Calculated properties

DFT-r2SCAN gives rock salt GaN with Mg on 12.5% of the cation sites and Ti on 12.5% of the cation sites (stress-free, one quasi-random Ga36Mg6Ti6N48 cell) (remark: the same calculation in HSE06 missed its lab check) a computed band gap E_g (counting any defect levels) of 1.9 eV.
PBEsol + non-self-consistent spin-orbit coupling predicts that a freestanding NW (wire axis ∥ [111], D = 0.93 nm) of platinum (Fm-3m) (periodic cell of 31 atoms, current parallel to the wire, at 300 K) (remark: not checked against measurements) has a ballistic Landauer conductance of 6.09 G₀, a specific ballistic conductance G_b/A of 0.687 ×10¹⁵ S/m², a per-area ballistic conductance ratio (G/A)/(G/A)_bulk of 0.398 and an electrical conductivity normalized to the bulk value for the same constant relaxation time of 0.149.
DFT-PBEsol predicts that a cluster of 6 Au atoms on adsorbate-free Si(100) in the p(2×2) buckled-dimer reconstruction (lowest-energy structure found, unreacted with the surface) (remark: the same calculation in r2SCAN+rVV10 missed its lab check; may include a change of the surface itself; a larger cell may hold a lower, longer shape; rests on an intact structure that is metastable against reacting with the surface) has an E_b = [n E_adatom/slab − E_cluster/slab − (n − 1) E_slab]/n of 0.20 eV and an adatom detachment energy (one atom, final state an isolated adatom) of 0.23 eV.
DFT-r2SCAN gives CsCl-structure NiAl(110) / 15-plane Ta-terminated rock-salt TaN(111) / CsCl-structure NiAl(110) (stack listed bottom to top, 8:11:8 surface unit cells, maximum strain 2.4%, twist between close-packed rows of successive crystals 8° then 8°) (remark: an idealized interface; a layer is distorted or partly rebuilt; a lower structure may exist) an interlayer distance between TaN and the upper NiAl of 2.28 Å, a shortest interfacial N-Al distance, TaN to top NiAl of 3.57 Å, a shortest interfacial N-Ni distance, TaN to top NiAl of 3.44 Å, a shortest interfacial Ta-Al distance, TaN to top NiAl of 2.64 Å and a shortest interfacial Ta-Ni distance, TaN to top NiAl of 2.48 Å.
transition-state theory on rev-vdW-DF2//r2SCAN+rVV10 gives the reaction hexyne → C6H10* (in which its C bonds to the surface's O; hexyne = 3-hexyne) on hydroxylated m-ZrO2(-111) slab carrying 4.5 bridging OH per nm² (in-plane cell area 1.33 nm², pressure of the gas 10 Pa) (remark: this method missed its lab check on sticking probabilities; the product can fall back, so it assumes a further step that takes 1 s; with estimated vibrations) a log10 of net reaction events per site per second at 150 °C, disregarding competing reactions of -12.6, a log10 of net reaction events per site per second at 250 °C, disregarding competing reactions of -13.1, a log10 of net reaction events per site per second at 350 °C, disregarding competing reactions of -13.4 and a log10 of net reaction events per site per second at 450 °C, disregarding competing reactions of -13.6.
r2SCAN+rVV10 gives a 2-atom Ti cluster on bare TiC(100) (lowest flat-lying form) a shortest Ti-Ti bond length in the cluster of 2.63 Å, a shortest bond length to surface C of 2.03 Å, a cluster charge by Bader (QTAIM) partitioning of 1.82 e, a net spin magnetization of the cluster by Hirshfeld partitioning of 1.5 μ_B and a binding energy of the cluster to the surface, relative to the free cluster in the same frozen geometry (positive if bound) of 6.42 eV.
CCSD(T)//ωB97X-D3(BJ) gives the gas-phase dissociative electron attachment e⁻ + InMe3 → InMe2 + CH3⁻ (remark: not checked against measurements) a thermochemical threshold E_th(0 K) of 2.66 eV.
RPBE ΔSCF on r2SCAN+rVV10 geometries predicts that a C atom (bonded to 3 H and C; one of 3 alike) of intact adsorbed AlEt3 on TiN(111) with a complete O monolayer at the would-be N positions and 1/3 ML of H bound to O (surface coverage 1.08 nm⁻²) (remark: not checked against measurements; an idealized termination; the hole is probably overscreened in this small cell) has a core-level C 1s binding-energy shift (relative to C bonded to 3 H and C in gaseous AlEt3, after adding the adsorbate-free surface's work function) of -2.28 eV.
DD-r2SCAN predicts that silicon-site sulfur (S_Si) in zinc-blende Si0.5Ge0.5 (F-43m) (ordered compound, not a random alloy, M_tot(q = +2) = 0 μB, M_tot(q = +1) = 1 μB) (remark: such values missed their lab check) has an E_em^vert (e⁻ capture, initial q = +2) of 0.73 eV, a vertical photoionisation energy for electron release from charge state +1 of 0.79 eV, a vertical emission energy for radiative capture of a hole by the defect in charge state +1 of 0.31 eV and a vertical photoionisation energy for hole release from charge state +2 of 0.37 eV.
DFT-r2SCAN gives a Zn atom (bonded to 4 O at 1.89 to 2.04 Å) (the higher in coupling of 2 such) in amorphous 2:1:1 indium-gallium-zinc oxide (pristine structure from quench run 7) (remark: such values missed their lab check; a learned potential made the glass; the sign means little, as η is near 1) a ⁶⁷Zn C_Q of -15.3 MHz and an electric field gradient asymmetry parameter of 0.96.
HSE06 (relaxed in HSE06) gives N on O's site in amorphous In-Ga-Zn oxide (In:Ga:Zn = 1:1:4) (at an O site originally bonded to Zn at 1.94 Å, Zn at 1.99 Å, Zn at 2.01 Å, Zn at 2.02 Å) (remark: a learned potential made the glass; not checked against measurements, and a related check on crystals missed; one site in one model; may include the glass's own relaxation; includes a lasting rearrangement of the glass) an effective correlation energy U_eff of 0.02 eV.
PBEsol on r2SCAN geometries gives the twin lamella three spacings thick on (111) in InSb (F-43m) (both faces together) (remark: not checked against measurements) a fault energy per unit area of 34.1 mJ/m².
PBEsol + Kubo-Greenwood predicts that randomly located hydrogen interstitial defects (H_i) in iridium (Fm-3m) (2.9 defects per 100 lattice sites, static lattice, directionally averaged) (remark: not checked against measurements; the extrapolation to zero broadening is over 20% unsure; spin-orbit coupling, which is left out, would probably raise it) has a ρ_0 of 0.71 μΩ·cm and a specific residual resistivity of the defects ρ_0/c of 0.25 μΩ cm per % of sites.
LAK on r2SCAN geometries predicts that an O atom (bonded to 3 In and 1 Ga; 3.10 Å from the defect) at an O vacancy holding two H (charge +2; as one H on metal and a hydroxyl; the missing O was bonded to 3 In and 1 Zn; nearest metals In at 2.0 Å, In at 2.3 Å, In at 2.4 Å, Zn at 2.4 Å and Zn at 3.0 Å) in InGaZnO4 in the amorphous state (remark: such values missed their lab check; a learned potential made the glass) has a ¹⁷O quadrupolar coupling constant C_Q of -1.89 MHz.
ωB97M-V/SMD//B3LYP-D4 predicts that the intermediate in the aqueous cleavage of the Hf-N bond of Hf(OH)3-NH2 (a cluster model of the oxidised surface of a nitride of Hf) by F⁻ (3 further explicit waters, etchant at 1 mol/L, a path on which the metal first binds the new group; at this point: with the bond whole and a new group other than water on the metal) has a Wiberg bond order (WBO) of the hafnium–nitrogen bond to the leaving group of 0.32, an IAO-derived charge of the hafnium center of 1.69 e, an intrinsic atomic orbital (IAO) charge of the departing nitrogen of -0.80 e and a Hf-F Wiberg bond order (new bond) of 0.60.
r2SCAN+rVV10 predicts that the reaction PH2* → PH* + H* (decomposition of an adsorbed fragment; the group's H moves to a surface Si atom that is three or more bonds from its site, and its P atom bonds to a surface Si atom that is two bonds from its site) at the two atoms of one dimer (Si-PH2 and Si-H) on otherwise clean Si(001)-2×1, with one C atom just under the site (2.36 nm² cell) (remark: not checked against measurements; the initial surface has a lower form) has a ΔE_rxn of -1.49 eV and a reaction energy to the product, at the best site found of -1.54 eV.